Computed values

When the second intermediate in the aqueous cleavage of the B-O bond of B(OH)F-OSi(OH)3 (a cluster model of borosilicate glass) by HF with H3PO4 (3 further explicit waters, etchant at 1 mol/L, its parts already together, associative path; at this point: adduct) is calculated with B3LYP-D4/C-PCM, the B-O distance (bond to the leaving group) is 1.413 Å.